Calculated properties

Crystal	Space group	System	Theory	Remark	Binding energy of interstitial I to the vacancy (positive if they attract, without zero-point energy) [eV]	Binding energy of interstitial I to the vacancy (positive if they attract, with zero-point energy from r2SCAN) [eV]
TaN	P$\bar{6}$2m, #189	one I atom captured by the Ta monovacancy, minimum-energy Ta position, I coordination: 3 N + 1 Ta	PBEsol on rescaled r2SCAN geometries	not checked against measurements; the small cell strains the interstitial, raising its energy; includes the vacancy's move to another kind of site	8.01	8.03